Simulation summary

Q: What does DFT-r2SCAN give for monoclinic Mg$_{3}$Ni$_{2}$In$_{4}$ (C2/m)?
A: The width of the hyperbolic frequency range is 0.00 eV and the mean imaginary part of the interband dielectric function from 800 to 2500 nm is 47.

Task: estimate the DFT-r2SCAN result for monoclinic Y$_{3}$Cu$_{2}$Zn$_{4}$ (C2/m).
Answer: width of the hyperbolic frequency range 0.00 eV and mean imaginary part of the interband dielectric function from 800 to 2500 nm 34

Q: What does DFT-r2SCAN give for MgPd2Pt5 (I4/mmm)?
A: The width of the hyperbolic frequency range is 0.00 eV and the mean imaginary part of the interband dielectric function from 800 to 2500 nm is 68.

Task: estimate the DFT-r2SCAN result for tetragonal MgZnGa$_{5}$ (P4/mmm).
Answer: width of the hyperbolic frequency range 0.00 eV and mean imaginary part of the interband dielectric function from 800 to 2500 nm 60

Task: estimate the DFT-r2SCAN result for tetragonal Ba$_{2}$Ag$_{3}$Zn$_{4}$Al (P$\bar{4}$m2).
Answer: width of the hyperbolic frequency range 0.00 eV and mean imaginary part of the interband dielectric function from 800 to 2500 nm 46

Q: What does DFT-r2SCAN give for tetragonal Ca$_{4}$YPd$_{5}$ (P4/mmm)?
A: The width of the hyperbolic frequency range is 0.00 eV and the mean imaginary part of the interband dielectric function from 800 to 2500 nm is 37.

Q: What does DFT-r2SCAN give for tetragonal Y$_{2}$FeAu (P4/mmm)?
A: The width of the hyperbolic frequency range is 0.00 eV and the mean imaginary part of the interband dielectric function from 800 to 2500 nm is 38.

Q: What does DFT-r2SCAN give for monoclinic ZrAu$_{2}$Zn$_{6}$ (C2/m)?
A: The width of the hyperbolic frequency range is 0.00 eV and the mean imaginary part of the interband dielectric function from 800 to 2500 nm is 40.

Q: What does DFT-r2SCAN give for orthorhombic Ti$_{3}$Mo$_{2}$Ir (Cmmm)?
A: The width of the hyperbolic frequency range is 0.00 eV and the mean imaginary part of the interband dielectric function from 800 to 2500 nm is 36.

Task: estimate the DFT-r2SCAN result for monoclinic La$_{2}$RuZn$_{2}$ (C2/m).
Answer: width of the hyperbolic frequency range 0.00 eV and mean imaginary part of the interband dielectric function from 800 to 2500 nm 40

Q: What does DFT-r2SCAN give for orthorhombic NbPtZn (Immm)?
A: The width of the hyperbolic frequency range is 0.00 eV and the mean imaginary part of the interband dielectric function from 800 to 2500 nm is 38.

Q: What does DFT-r2SCAN give for hexagonal CaLaNi$_{4}$Ge$_{2}$ (P$\bar{6}$m2)?
A: The width of the hyperbolic frequency range is 0.22 eV and the mean imaginary part of the interband dielectric function from 800 to 2500 nm is 21.